Calculated properties

RPBE//r²SCAN+rVV10 run on hydroxylated anatase TiO2(001), with 4.7 terminal OH per nm², reaction O-H* + Zr(NMe2)4 → O-Zr(NMe2)3* + HNMe2 (first ligand exchange), 1.28 nm² cell (remark: r2SCAN+rVV10 missed its lab check on barriers; no saddle was found; other bonds change too) finished: ΔE‡_overall, largest rise from any state to a subsequent one, desorption step included = 0.00 eV
r²SCAN+rVV10//rev-vdW-DF2 run on HI* dissociation step to H* + I* on IrAl(110), Al/Ir termination, 4.9 I per nm² precoverage, A = 1.02 nm² (remark: not checked against measurements) finished: ΔE of reaction with adsorbates at infinite separation = -0.99 eV
DFT-PBEsol run on amorphous SiO2 with a surface OH density of 4.1 nm⁻², band of the rock of CH3 bonded to N (mixed with the rock of CH3 bonded to C; the higher in wavenumber of 2 such; 2 modes per cell) at the reacting site before the step (O)2Hf(NEtMe)2* + H2O → (O)2Hf(NEtMe)(OH)* + HNEtMe (earlier: Hf(NEtMe)4 binds at O-H and loses NEtMe as HNEtMe, then the grafted group loses NEtMe as HNEtMe to another O-H), simulation cell of 1.5 nm² (remark: not checked against measurements; one small patch, and a learned potential made the glass) finished: IR intensity per cell with the field normal to the surface = 27 km/mol
LAK on r²SCAN geometries run on Ga2O3 with an amorphous structure, Ga atom (neighbours O at 1.81, 1.85, 1.88 and 1.92 Å; nearest metal Ga at 2.99 Å; 1.99 Å from the defect) at an O vacancy (charge +2; the missing O was bonded to 3 Ga; nearest metals Ga at 2.0 Å, Ga at 2.2 Å, Ga at 2.6 Å, Ga at 3.1 Å and Ga at 3.4 Å) (remark: such values missed their lab check; a learned potential made the glass) finished: NQCC C_Q for Ga-71 = 17.1 MHz, EFG asymmetry parameter η = 0.61
r²SCAN with HSE06 band edges run on YAl3N4 (space group Cm), rhodium-for-yttrium substitution, atomically ordered alloy (remark: less sure for a partly filled d or f shell; a charge may not be stable; an unsure finite-size correction; the carriers may be the host's own; the host's gap may be too narrow) finished: trap level Et − Ev (2+/3+) = 0.12 eV, trap depth Ec − Et (2+/3+) = 3.59 eV
DFT-HSE06 run on O vacancy with 2 N in place of 2 O beside it near the interface of Al2O3 on As-terminated In0.5Ga0.5As(001), 1.0 Å from the upper As-terminated (001) face of In0.5Ga0.5As, interface 1, into amorphous Al2O3 (remark: one site in one model) finished: total spin magnetic moment (q = -1) = 1 μB, Hirshfeld spin population of the most spin-polarized atom, Al, charge state -1 = 0.25 μB
LC-ωPBE-D3(BJ)/SMD//B3LYP-D4 run on the aqueous cleavage of the Ge-Ge bond of Ge(GeH3)(OH)2-GeH3 (a cluster model of germanium) by HF2⁻, 1 further explicit water, etchant at 1 mol/L, associative path (remark: this method missed its lab check; with so few waters the separated reactants lie too high, so the etchant seems too reactive) finished: relative Gibbs energy of the pre-reactive complex (25 °C, separated reactants as zero) = 21.1 kJ mol⁻¹, free energy of the Ge–F bond-forming transition state TS1 relative to the isolated reactants at 25 °C = 61.4 kJ mol⁻¹, free-energy difference at 25 °C (first intermediate, an adduct, minus separated reactants) = 42.8 kJ mol⁻¹, ΔG(separated reactants → TS2) for Ge–Ge bond cleavage at 25 °C = 131.5 kJ mol⁻¹, ΔG(separated reactants → Int2) at 25 °C, with the bond cleaved and a new substituent on the central atom = 130.0 kJ mol⁻¹, Gibbs free energy change at 25 °C from the separated reactants to the third transition state (2 H transfers) = 128.4 kJ mol⁻¹
RPBE//r²SCAN+rVV10 run on MnCl2(10-14), reaction Mn* + 2 Cl* + C2H6(g) → Mn vacancy + MnCl(C2H5)(g) + HCl(g) at a top Mn atom (originally bonded to 5 Cl), 1.58 nm² cell (remark: r2SCAN+rVV10 missed its lab check on which materials etch) finished: overall reaction energy per atom removed = 3.19 eV
r²SCAN with half a core hole run on amorphous InGaZnO4 of low density (5.24 g/cm³), O atom (neighbours Ga at 1.89 Å (which has 4 O), In at 2.25 Å (5 O), In at 2.29 Å (5 O), In at 2.36 Å (5 O); 2.66 Å from the defect) at an O vacancy (charge +2; the missing O was bonded to 1 In, 1 Ga and 1 Zn; nearest metals In at 2.2 Å, Zn at 2.7 Å, Ga at 2.8 Å, Zn at 3.0 Å and Zn at 3.2 Å), 1 eV broadening, energy scale calibrated to ZnO's measured peak (remark: such values missed their lab check; a learned potential made the glass) finished: oxygen K-edge XAS onset (0.25 Mb cross-section threshold) = 531.19 eV, O K-edge XAS intensity-weighted average energy (IWAE, 528–548 eV) = 538.53 eV, E_peak (O K-edge XAS, peak 1 of 3) = 533.0 eV, O K-edge XAS peak position (peak 2 of 3) = 536.0 eV, hν at O K-edge XAS peak 3 of 3 = 539.5 eV
ωB97M-V//ωB97X-D3(BJ) run on gas-phase dissociation CuF(hfac) → Cu(hfac) + F, hfac: hexafluoroacetylacetonato (remark: not checked against measurements) finished: bond dissociation energy (BDE) at 0 K = 3.64 eV
DFT-r2SCAN run on additional indium atom in the amorphous WSi2 matrix, relaxed from the largest voids, site-averaged (remark: a learned potential made the glass) finished: Bader effective charge of In at its stable site, positive for electron loss = 0.41 e, atomic volume of In at its relaxed site from Bader analysis = 16.6 Å³, In magnetic moment at the energy minimum = 0 μB, first-neighbour distance of the In atom at its local energy minimum = 2.56 Å
rev-vdW-DF2 run on ZrO2(001) (monoclinic, clean surface), ordered monolayer of the thiol C10H5F17S (R-SH → RS* + H*, R = 1H,1H,2H,2H-perfluorodecyl, H* on a surface anion) (remark: not checked against measurements; the surface may rebuild to a lower form; a small difference, which magnifies errors; at one density or more, includes a rearrangement of the surface) finished: differential reaction energy per molecule from 1.86 to 2.48 molecules/nm² (negative = favorable) = -2.1 eV, differential reaction energy per molecule from 2.48 to 3.73 molecules/nm² (negative = favorable) = -1.8 eV
rev-vdW-DF2//r²SCAN+rVV10 run on Si(110) surface with each topmost Si atom bonded to one H atom, etch step (*Si)(*SiH)2SiI + I2(g) → (*SiH)2SiI2 + *SiI (I2 breaking the Si-Si back bond), in-plane cell area of 1.25 nm² (remark: not checked against measurements; a ligand bridges two atoms, which the equation doesn't show; other bonds change too) finished: E(product) − E(separated reactants) = 0.48 eV
rev-vdW-DF2 run on transition state for diffusion of N into the Al-terminated θ-CuAl2(001) surface, N coverage 9.6 nm⁻² (7 per cell), least strongly bound atom between its lowest-energy surface and subsurface (depth ≤ 2.15 Å) sites, others stay on the surface (remark: the layer reconstructs the surface, and other reconstructions may be lower; a whole plane shifted sideways, so it may depend on the slab's size) finished: maximum displacement d_max of any host atom in response to all N in the supercell = 1.78 Å
r²SCAN-D4//ωB97X-D3(BJ) run on BH(NiPr2)⁺ formation from gas-phase BH2(NiPr2) (e⁻ + BH2(NiPr2) → BH(NiPr2)⁺ + H + 2e⁻) (remark: not checked against measurements) finished: 0 K thermochemical threshold energy = 10.20 eV
PBE0-D3(BJ)//ωB97X-D3(BJ) run on gas-phase dissociative electron attachment e⁻ + WCl5(OSiMe3) → WCl4(OSiMe3) + Cl⁻ (remark: not checked against measurements) finished: 0 K thermochemical threshold energy = -1.25 eV
harmonic transition-state theory on r²SCAN+rVV10//rev-vdW-DF2 run on reaction AlH3(N(CH3)3)* → AlH2(N(CH3)3)* + H* on Al-terminated RuAl(100) precovered with 1.9 dmbd per nm², 1.61 nm² cell, dmbd: 2,3-dimethylbutadiene (remark: the same calculation in rev-vdW-DF2 missed its lab check on clean surfaces' barriers; may be too fast, as any rise to the separated fragments isn't counted) finished: log10(k1/s⁻¹), forward step, T = 200 °C = 0.3, log10(k1/s⁻¹), forward step, T = 300 °C = 2.6, log10(k1/s⁻¹), forward step, T = 400 °C = 4.2, log10 of the reactive sticking probability at 300 °C, assuming no blocking by the layer = 0.0
TASK on r²SCAN geometries run on phosphorus-doped R3m InGaZnO4 with a dopant concentration of 1.4×10²¹ cm⁻³ (11.1% of the gallium sites), crystalline, Ga and Zn in distinct layers, ordered neutral dopants, lattice constants fixed at pristine r2SCAN values, dopant site symmetry m, SOC neglected (remark: not checked against measurements; another form is close in energy, and other methods may prefer it) finished: Fermi energy measured from the bottom of the conduction band for rigid filling of the undoped host bands with as many electrons = 1.793 eV, density of states at EF with the host bands unperturbed and EF shifted to give the same electron concentration = 3.1e+21 per eV per cm³
r²SCAN+rVV10//rev-vdW-DF2 run on SiH2Cl2* → SiHCl2* + H* on Si-terminated PtSi(011) (b < a < c) with 17.7 Pt nm⁻² preadsorbed, A = 1.58 nm² (remark: the same calculation in rev-vdW-DF2 missed its lab check on clean surfaces' barriers; it binds differently on the clean surface) finished: change in transition-state energy from the clean surface, with both energies relative to the gas = -0.70 eV
ωB97X-D3(BJ) run on intermediate along the protonolysis pathway Ta(OH)3Br2(g) + H2O(g) → Ta(OH)4Br(g) + HBr(g), singlet electronic state, H still bonded to O and Ta newly bonded to O, no other reacting bonds present finished: entropy relative to the separated reactants at 298 K and 1 bar = -149.7 J/(mol K), Hirshfeld charge of the first reactant fragment = -0.12 e
harmonic transition-state theory on rev-vdW-DF2 run on reaction TiCpCl2* → TiCpCl* + Cl* on Si/Ti-terminated Ti5Si3(0001) (remark: this method missed its lab check on barriers; the program warned about an electronic state) finished: log10 of the reverse rate constant in s⁻¹ at 300 °C, per site at unit coverages = 4.5
DFT-r2SCAN run on ditantalum nitride (space group P-3m1), free-standing [2-1-10] NW (diameter 1.08 nm), 21 atoms per unit cell, composition Ta14N7, T = 300 K, transport along the wire axis (remark: not checked against measurements; magnetic here, unlike the bulk, perhaps spuriously) finished: ballistic conductance at -0.2 eV relative to the Fermi level = 5.10 G₀, ballistic conductance at -0.1 eV relative to the Fermi level = 4.41 G₀, ballistic conductance at +0.1 eV relative to the Fermi level = 4.38 G₀, ballistic conductance at +0.2 eV relative to the Fermi level = 4.26 G₀
LC-ωPBE-D3(BJ)/SMD//B3LYP-D4 with no outer waters run on aqueous conversion of [Ce(C6H4O2)2(C6H5O2)(OH)]³⁻ (roughly octahedral, doublet, ligand bound by 5 phenolic O, protonated at phenolic O) to [Ce(C6H4O2)3]³⁻ (octahedral, doublet, ligand bound by 6 phenolic O), balanced by liquid water; ligand, in any protonation state: catecholate (remark: not checked against measurements) finished: standard Gibbs free energy change at 25 °C = -9.7 kJ mol⁻¹
transition-state theory with Eckart tunneling on PW6B95-D3(BJ)//ωB97X-D3(BJ) run on the gas-phase abstraction SiCl(CH3)3 + SiCl3 → Si(CH3)3 + SiCl4 finished: log10 of the high-pressure-limit rate constant (cm³ molecule⁻¹ s⁻¹) at 100 °C = -26.2, log10 of the high-pressure-limit rate constant (cm³ molecule⁻¹ s⁻¹) at 200 °C = -23.8, log10 of the high-pressure-limit rate constant (cm³ molecule⁻¹ s⁻¹) at 300 °C = -22.2, log10 of the high-pressure-limit rate constant (cm³ molecule⁻¹ s⁻¹) at 400 °C = -21.1
optB88-vdW//rev-vdW-DF2 run on RhF6 adsorbed on Rh(111) precovered with 6.0 NH per nm², 1.01 nm² cell (remark: the same calculation in rev-vdW-DF2 missed its lab check on clean surfaces; the layer rearranges into a higher form than its reference, and a lower one may exist) finished: surface binding energy of the adsorbate, Eb (negative if bound) = -5.07 eV, ΔΔE_ads vs. clean surface (positive = weaker binding) = -0.77 eV
DFT-r2SCAN run on amorphous In-Ga-Zn-O (In:Ga:Zn = 3:1:1), O atom (bonded to 3 In and 1 Zn; 2.66 Å from the defect) at an O vacancy holding one H (charge +1; as H on metal; the missing O was bonded to 4 In; nearest metals In at 2.1 Å, In at 2.3 Å, In at 2.3 Å, In at 2.5 Å and In at 3.1 Å) (remark: not checked against measurements; a learned potential made the glass; without the cell's charged background, about 0.2 eV higher per unit of positive charge; with the core hole its sign may differ) finished: initial-state ΔBE(O 1s) vs. the O mean in the defect-free film = -0.20 eV, initial-state O 1s core-level binding energy shift relative to the same atom in the defect-free structure = -0.06 eV
PBEsol ΔSCF on r²SCAN geometries run on amorphous Al2O3 between W(110) electrodes with 6.2 more O per nm², added O atom (bonded to 3 W at 2.06 to 2.17 Å and 1 Al at 2.17 Å; 1.4 Å outside the electrode's outer plane) at interstitial O (1.4 Å outside the electrode's outer plane) in a stack (remark: atoms' shifts narrowly missed their lab check; one small model of the interface; the stack has a lower, rebuilt form; the oxide's binding energies are probably too high) finished: O 1s CEBE (zero at EF, scale calibrated to one measured line) = 531.01 eV
transition-state theory on RPBE with r²SCAN+rVV10's prefactor run on Zr monomer on Ta(110) (remark: the same calculation in r2SCAN+rVV10 missed its lab check on barriers) finished: Γ_hop per path in the easiest direction at 25 °C = 3.1e+07 s⁻¹, Γ_hop per path in the easiest direction at 100 °C = 2.8e+08 s⁻¹, Γ_hop per path in the easiest direction at 250 °C = 3.6e+09 s⁻¹, Γ_hop per path in the easiest direction at 400 °C = 1.5e+10 s⁻¹
RPBE//rev-vdW-DF2 run on HI* → H* + I* on CH2CHCHCH2-precovered Ru(0001) (2.0 CH2CHCHCH2/nm²), A = 1.02 nm² (remark: the clean surface's value is doubtful) finished: change in transition-state energy from the clean surface, with both energies relative to the gas = 0.51 eV
HSE06 on r²SCAN geometries run on amorphous oxide of In and Ga in the atomic ratio 1:5, O atom (bonded to 1 In and 2 Ga; 3.10 Å from the defect) at an O vacancy (charge 0; the missing O was bonded to 3 Ga; nearest metals Ga at 1.7 Å, Ga at 2.2 Å, Ga at 2.2 Å, Ga at 3.4 Å and Ga at 3.5 Å) (remark: such values missed their lab check; a learned potential made the glass; includes a lasting rearrangement of the glass) finished: ¹⁷O quadrupolar coupling constant C_Q = 3.65 MHz
DFT-r2SCAN run on amorphous In-Ga-Zn-O (In:Ga:Zn = 3:2:1), O atom (bonded to 3 In and 1 Ga; 2.72 Å from the defect) at an O vacancy holding two H (charge +2; as one H on metal and a hydroxyl; the missing O was bonded to 2 In and 1 Ga; nearest metals In at 2.0 Å, In at 2.1 Å, Ga at 2.8 Å, Ga at 3.0 Å and Ga at 3.4 Å) (remark: not checked against measurements; a learned potential made the glass; without the cell's charged background, about 0.2 eV higher per unit of positive charge; with the core hole its sign may differ) finished: initial-state ΔBE(O 1s) vs. the O mean in the defect-free film = -0.16 eV, initial-state O 1s core-level binding energy shift relative to the same atom in the defect-free structure = 0.08 eV
optB88-vdW//rev-vdW-DF2 run on Ni(EtCp)2 adsorbed on Ni/Si-terminated NiSi(111) precovered with 7.8 Ni per nm², 1.54 nm² cell (remark: the same calculation in rev-vdW-DF2 missed its lab check on clean surfaces; an adsorbate's ring lies on the surface, and has nearly left its metal) finished: surface binding energy of the adsorbate, Eb (negative if bound) = -2.70 eV